Calculated properties

| Formula | Symmetry | Case | Method | Remark | ΔE_sub [eV] |
|---|---|---|---|---|---|
| NbSSe | P-3m1 | tungsten at the niobium position, sublattice concentration 1/8 | DFT (r2SCAN) | doubtful: it includes the strain energy of another functional's geometry | 1.03 |
| TaTe2 | P63/mmc | P substituting for Te, 1 in 16 | PBE+D3(BJ) | doubtful: the cells may differ in a second way, such as a distortion that only some of them made, so their differences needn't come from the stated change | 0.30 |
| ordered Ge0.375Si0.625 | R3m | aluminum at the germanium position (site 2 of 3), sublattice concentration 1/12 | DFT-PBEsol | - | 0.76 |
| ordered MgSn0.5Si0.5N2 | I-4 | germanium at the tin position, sublattice concentration 1/4 | DFT-PBE | doubtful: it includes the strain energy of another functional's geometry | -0.80 |